Simulation summary

Y$_2$HfZrN$_2$O$_4$ [No. 5]; GGA-PBEsol; static permittivity 40